crystal	symmetry	case	theory	remark	result
α-alumina	-	vacancy-C pair (V(O)–C(Al)), net magnetization 0 μB (q = +1), 1 μB (q = 0), metastable geometry for q = +1	HISS	it has rearranged away from the named sites; one charge is never the lowest (negative U); such values missed their lab check	relaxation energy in charge state +1, from the equilibrium geometry of charge state 0 1.90 eV; dimensionless Huang–Rhys coupling constant S for the defect relaxing in charge state +1 from its charge 0 geometry 25; ħΩ (charge +1, +1/0 configuration coordinate) 72 meV; relaxation energy in charge state 0, from the equilibrium geometry of charge state +1 1.88 eV; dimensionless Huang–Rhys coupling constant S for the defect relaxing in charge state 0 from its charge +1 geometry 26; ħΩ (charge 0, +1/0 configuration coordinate) 66 meV
α-gallium nitride	-	vacancy-Cd pair (V(Ga)–Cd(Ga)), μ_tot(q = -2) = 2 μB, μ_tot(q = -3) = 1 μB	HSE	the pair isn't bound at some charges; such values missed their lab check	relaxation energy in charge state -2, from the equilibrium geometry of charge state -3 0.53 eV; dimensionless Huang–Rhys coupling constant S for the defect relaxing in charge state -2 from its charge -3 geometry 13; ħΩ (charge -2, -2/-3 configuration coordinate) 35 meV; relaxation energy in charge state -3, from the equilibrium geometry of charge state -2 0.63 eV; dimensionless Huang–Rhys coupling constant S for the defect relaxing in charge state -3 from its charge -2 geometry 14; ħΩ (charge -3, -2/-3 configuration coordinate) 39 meV
wurtzite ZnO	P63mc	Ag on Zn's site next to a vacancy of O, net spin 0 μB at charge +1 and 1 μB at charge 0	DD-r²SCAN	one charge is never the lowest (negative U); such values missed their lab check	relaxation energy in charge state +1, from the equilibrium geometry of charge state 0 1.08 eV; dimensionless Huang–Rhys coupling constant S for the defect relaxing in charge state +1 from its charge 0 geometry 83; ħΩ (charge +1, +1/0 configuration coordinate) 11 meV; ħΩ (charge 0, +1/0 configuration coordinate) 17 meV; spectral width of the emission at T = 0 K (h⁺ capture, initial q = 0) 0.36 eV
diamond cubic Si	Fd-3m	B on Si's site next to interstitial Mn, net spin 5 μB at charge +1 and 4 μB at charge 0	DD-r²SCAN	such values missed their lab check	relaxation energy in charge state +1, from the equilibrium geometry of charge state 0 0.08 eV; dimensionless Huang–Rhys coupling constant S for the defect relaxing in charge state +1 from its charge 0 geometry 2.8; ħΩ (charge +1, +1/0 configuration coordinate) 28 meV; relaxation energy in charge state 0, from the equilibrium geometry of charge state +1 0.07 eV; dimensionless Huang–Rhys coupling constant S for the defect relaxing in charge state 0 from its charge +1 geometry 2.6; ħΩ (charge 0, +1/0 configuration coordinate) 28 meV
alpha-quartz silica	#154	Ge-B pair (Ge(Si)–B(Si)), net magnetization 2 μB (q = +1), 1 μB (q = 0), metastable geometry for q = 0	r²SCAN	one charge would lose its carrier to a band; from an extrapolated curve; such values missed their lab check	relaxation energy in charge state +1, from the equilibrium geometry of charge state 0 0.55 eV; dimensionless Huang–Rhys coupling constant S for the defect relaxing in charge state +1 from its charge 0 geometry 16
zinc-blende GaAs	F-43m	O on As's site next to a vacancy of As, net spin 1 μB at charge -1 and 0 μB at charge -2, in a metastable form at charge -1	r²SCAN	one charge is never the lowest (negative U); the same atoms are lower as another defect; such values missed their lab check	relaxation energy in charge state -1, from the equilibrium geometry of charge state -2 0.31 eV; relaxation energy in charge state -2, from the equilibrium geometry of charge state -1 0.50 eV
ordered Hf₀.₅Zr₀.₅O₂	#7	H-Ta pair (Hᵢ–Ta(Hf)), μ_tot(q = +2) = 0 μB, μ_tot(q = +1) = 1 μB	HISS	one charge is never the lowest (negative U); the pair isn't bound at some charges; such values missed their lab check	relaxation energy in charge state +2, from the equilibrium geometry of charge state +1 1.05 eV; dimensionless Huang–Rhys coupling constant S for the defect relaxing in charge state +2 from its charge +1 geometry 19; ħΩ (charge +2, +2/+1 configuration coordinate) 50 meV; relaxation energy in charge state +1, from the equilibrium geometry of charge state +2 1.01 eV; dimensionless Huang–Rhys coupling constant S for the defect relaxing in charge state +1 from its charge +2 geometry 18; ħΩ (charge +1, +2/+1 configuration coordinate) 48 meV
InGaZnO₄ (IGZO)	#10	H-N pair (Hᵢ–N(O)), cations ordered, O site, first shell of 2 Ga + 2 Zn with mean distance 2.03 Å, m_tot = 1 μB at q = +1 and 0 μB at q = 0, metastable (not lowest-energy) state at q = 0	HSE	one charge is never the lowest (negative U); the pair isn't bound at some charges; such values missed their lab check	relaxation energy in charge state +1, from the equilibrium geometry of charge state 0 1.06 eV; dimensionless Huang–Rhys coupling constant S for the defect relaxing in charge state +1 from its charge 0 geometry 40; ħΩ (charge +1, +1/0 configuration coordinate) 22 meV; relaxation energy in charge state 0, from the equilibrium geometry of charge state +1 1.33 eV; dimensionless Huang–Rhys coupling constant S for the defect relaxing in charge state 0 from its charge +1 geometry 44; ħΩ (charge 0, +1/0 configuration coordinate) 27 meV
4H-SiC	P63mc	S on C's site next to interstitial C, on the hexagonal site of C, net spin 0 μB at charge +2 and 1 μB at charge +1	DD-r²SCAN	it has rearranged away from the named sites; the pair isn't bound at some charges; such values missed their lab check	relaxation energy in charge state +2, from the equilibrium geometry of charge state +1 1.01 eV; dimensionless Huang–Rhys coupling constant S for the defect relaxing in charge state +2 from its charge +1 geometry 21; ħΩ (charge +2, +2/+1 configuration coordinate) 46 meV; relaxation energy in charge state +1, from the equilibrium geometry of charge state +2 0.53 eV; dimensionless Huang–Rhys coupling constant S for the defect relaxing in charge state +1 from its charge +2 geometry 8.6; ħΩ (charge +1, +2/+1 configuration coordinate) 57 meV
beta-Si3N4	P63/m	C on Si's site next to a vacancy of N, on the N site with 3 Si neighbours at a mean 1.74 Å, net spin 1 μB at charge -2 and 0 μB at charge -3, in a metastable form at charge -2	r²SCAN	it has rearranged away from the named sites; the same atoms are lower as another defect; such values missed their lab check	relaxation energy in charge state -2, from the equilibrium geometry of charge state -3 1.26 eV; dimensionless Huang–Rhys coupling constant S for the defect relaxing in charge state -2 from its charge -3 geometry 20; ħΩ (charge -2, -2/-3 configuration coordinate) 58 meV; relaxation energy in charge state -3, from the equilibrium geometry of charge state -2 0.94 eV; dimensionless Huang–Rhys coupling constant S for the defect relaxing in charge state -3 from its charge -2 geometry 15; ħΩ (charge -3, -2/-3 configuration coordinate) 54 meV
wurtzite AlN	P63mc	Pt on Al's site, net spin 2 μB at charge -1 and 1 μB at charge -2	HSE	such values missed their lab check	relaxation energy in charge state -1, from the equilibrium geometry of charge state -2 0.86 eV; dimensionless Huang–Rhys coupling constant S for the defect relaxing in charge state -1 from its charge -2 geometry 42; ħΩ (charge -1, -1/-2 configuration coordinate) 16 meV; relaxation energy in charge state -2, from the equilibrium geometry of charge state -1 0.75 eV; dimensionless Huang–Rhys coupling constant S for the defect relaxing in charge state -2 from its charge -1 geometry 34; ħΩ (charge -2, -1/-2 configuration coordinate) 17 meV
ferroelectric orthorhombic hafnium oxide	-	C substituting for O (C(O)), oxygen site having 3 hafnium neighbours, mean distance 2.10 Å, excess of spin-up over spin-down worth 0 μB at charge 0 and 1 μB at charge -1, charge -1 relaxed to a metastable form	HSE	a lower electronic state was found; such values missed their lab check	relaxation energy in charge state 0, from the equilibrium geometry of charge state -1 1.34 eV